We ran r²SCAN+rVV10 on a sheet of PbAt2 (two layers, turned 180°, At over a deeper At) and found that its interlayer binding energy of the bilayer is 0.196 J/m2.

We ran r²SCAN+D4 on a freestanding sheet of SiS2 (two monolayers stacked with a 180° twist, sulfur above sulfur) and found that its interlayer binding energy of the bilayer is 0.155 J/m2.